{"compound": "MgAg2Cd", "space_group": "P4/mmm", "method": "HSE06", "heat of formation [eV atom⁻¹]": -0.17}